{"formula": "tantalum aluminum boride (Ta₃AlB₄)", "sg": "Pmmm, #47", "xc": "DFT-r2SCAN", "resistivity times mean free path along worst axis [×10⁻¹⁶ Ω m²]": 19.2}
{"formula": "barium iridium zinc nitride (Ba₂IrZnN)", "sg": "P4/mmm, #123", "xc": "r2SCAN+rVV10", "resistivity times mean free path along worst axis [×10⁻¹⁶ Ω m²]": 18.3}
{"formula": "LiRhSn4", "sg": "I4/mcm", "xc": "DFT-r2SCAN", "resistivity times mean free path along worst axis [×10⁻¹⁶ Ω m²]": 55.9}
{"formula": "Ir3Sn4", "sg": "R-3m", "xc": "DFT-r2SCAN", "resistivity times mean free path along worst axis [×10⁻¹⁶ Ω m²]": 51.9}
{"formula": "Nb-Ni-Ru-Rh compound NbNiRuRh", "sg": "Pmmm, #47", "xc": "DFT-r2SCAN", "resistivity times mean free path along worst axis [×10⁻¹⁶ Ω m²]": 12.2, "spin polarisation of current [%]": -5}
{"formula": "In-Sn compound InSn₃", "sg": "P2₁/m, #11", "xc": "DFT-r2SCAN", "resistivity times mean free path along worst axis [×10⁻¹⁶ Ω m²]": 15.4}
{"formula": "TbTiGe", "sg": "P4/nmm", "xc": "DFT-r2SCAN", "resistivity times mean free path along worst axis [×10⁻¹⁶ Ω m²]": 58.8, "spin polarisation of current [%]": -15}
{"formula": "Sc-Pt-Zn compound Sc₃Pt₂Zn", "sg": "P3̄m1, #164", "xc": "DFT-r2SCAN", "resistivity times mean free path along worst axis [×10⁻¹⁶ Ω m²]": 17.8}
{"formula": "La2Rh4AgSb3", "sg": "P-4m2", "xc": "DFT-r2SCAN", "resistivity times mean free path along worst axis [×10⁻¹⁶ Ω m²]": 47.7}
{"formula": "manganese iron aluminum boride (Mn₂Fe₅AlB₂)", "sg": "P4/mbm, #127", "xc": "DFT-r2SCAN", "resistivity times mean free path along worst axis [×10⁻¹⁶ Ω m²]": 63.9, "spin polarisation of current [%]": 100}
{"formula": "Ni-Ru-Ga compound Ni₆RuGa", "sg": "Fmmm, #69", "xc": "DFT-r2SCAN", "resistivity times mean free path along worst axis [×10⁻¹⁶ Ω m²]": 12.9, "spin polarisation of current [%]": 48}
{"formula": "Sc-Ni-Ga compound Sc₅Ni₄Ga", "sg": "P4/mmm, #123", "xc": "DFT-r2SCAN", "resistivity times mean free path along worst axis [×10⁻¹⁶ Ω m²]": 12.9}
{"formula": "Sr-Ga-Sn compound SrGaSn", "sg": "P6₃/mmc, #194", "xc": "DFT-r2SCAN", "resistivity times mean free path along worst axis [×10⁻¹⁶ Ω m²]": 92.2}
{"formula": "calcium gold silicide (CaAu₆Si₂)", "sg": "P4/mmm, #123", "xc": "DFT-r2SCAN", "resistivity times mean free path along worst axis [×10⁻¹⁶ Ω m²]": 22.9}
{"formula": "BaV₂SbO₈", "sg": "P3̄, #147", "xc": "r2SCAN+U", "resistivity times mean free path along worst axis [×10⁻¹⁶ Ω m²]": 326, "spin polarisation of current [%]": 66}
{"formula": "Mg-Ir-Sn compound Mg₃IrSn₃", "sg": "P6₃/mmc, #194", "xc": "DFT-r2SCAN", "resistivity times mean free path along worst axis [×10⁻¹⁶ Ω m²]": 35.2}